Simulation summary

rev-vdW-DF2 predicts that the band of the umbrella of CH3 bonded to N (mixed with the antisymmetric deformation of CH3 bonded to N; 4 modes per cell) at the reacting site after the step N-H* + SiMe2(NMe2)2 → N-SiMe(NMe2)2* + CH4 on β-Si3N4(0001) with 6.0 NH2 and 6.0 NH per nm² (1.5 nm² cell) (remark: such values missed their lab check in r2SCAN+rVV10; the product may have lower forms) has an intensity-weighted harmonic frequency ΣI_iω_i/ΣI_i of 1415 1/cm.